CrMoSi2(001) surface (No. 4), film 4.7 angstroms in thickness | LDA | net spin moment: 0.01 Bohr magnetons per atom
CaCu5-type Ni5Y | PBEsol | net spin moment: 0.25 Bohr magnetons per atom
C2Fe3 (No. 139) | PBEsol | net spin moment: 0.78 Bohr magnetons per atom
Rh2CoNiAl4 (P4/mmm) | PBE | net spin moment: 0.02 Bohr magnetons per atom